Simulation summary

| Crystal | Case | Theory | Remark | Result |
|---|---|---|---|---|
| amorphous Al2O3 with 7.2 OH per nm² | reaction O-H* + WF6 → O-WF5* + HF at a full inhibitor layer of bis(dimethylamino)dimethylsilane (bound by SiMe2(NMe2)2 + H* → SiC4H12N* + C2H7N; 1.8 per nm²), less one molecule per cell,, 1.11 nm² cell, gas at 10 Pa | transition-state theory on HSE06-D3(BJ)//r²SCAN+rVV10 | not checked against measurements; one patch of a glass that a learned potential made; the slab has a lower form; with estimated vibrations | Arrhenius activation energy of the reaction from the adsorbed state (400 °C) 0.76 eV; log10 of the rate constant of the reaction from the adsorbed state in s⁻¹ (400 °C) 7.6; log10 of the reaction probability per collision (400 °C) -2.6 |
| amorphous SiO2 with 4.1 OH per nm² | reaction [C4H12NSi]* + Ru(chd)(CO)3 → [C4H12NSi]Ru(chd)(CO)2* + CO (Ru(chd)(CO)3 = tricarbonyl(1,3-cyclohexadiene)ruthenium) at a full inhibitor layer of bis(dimethylamino)dimethylsilane (bound by SiMe2(NMe2)2 + H* → SiC4H12N* + C2H7N; 2.1 per nm²), 1.45 nm² cell, gas at 10 Pa | transition-state theory on HSE06-D3(BJ)//r²SCAN+rVV10 | not checked against measurements; an unconfirmed saddle; one patch of a glass that a learned potential made; the slab has a lower form; with estimated vibrations | Arrhenius activation energy of the reaction from the adsorbed state (250 °C) 2.06 eV; log10 of the rate constant of the reaction from the adsorbed state in s⁻¹ (250 °C) -5.9; log10 of the reverse rate constant in s⁻¹ (250 °C) 7.2; log10 of the reaction probability per collision (250 °C) -17.5 |
| a-HfO2 with a surface OH coverage of 6.7 per nm² | reaction O-H* + Ru(EtCp)2 → O-Ru(EtCp)* + EtCpH (Ru(EtCp)2 = bis(ethylcyclopentadienyl)ruthenium) at a full inhibitor layer of aniline (bound by aniline + OH* → C6H6N* + H2O; 4.2 per nm²), A = 1.19 nm², P = 10 Pa | transition-state theory on rev-vdW-DF2//r²SCAN+rVV10 | not checked against measurements; from a constrained structure, not a true saddle; one patch of a glass that a learned potential made; with estimated vibrations | Arrhenius activation energy of the reaction from the adsorbed state (250 °C) 5.33 eV; log10 of the rate constant of the reaction from the adsorbed state in s⁻¹ (250 °C) -38.9; log10 of the reaction probability per collision (250 °C) -51.6 |
| clean W(110) surface | reaction Mo(PhEt)2 → C16H19Mo* + H* (by C-H scission; Mo(PhEt)2 = bis(ethylbenzene)molybdenum) at a full inhibitor layer of butanethiol (bound by BuSH → C4H9* + S* + ½ H2; 2.7 per nm²), A = 1.48 nm², P = 10 Pa | transition-state theory on rev-vdW-DF2//r²SCAN+rVV10 | not checked against measurements; an unconfirmed saddle; the inhibitors move aside, over an unknown barrier; with estimated vibrations | Arrhenius activation energy of the reaction from the adsorbed state (250 °C) 1.09 eV; log10 of the rate constant of the reaction from the adsorbed state in s⁻¹ (250 °C) 1.2; log10 of the reverse rate constant in s⁻¹ (250 °C) 5.1 |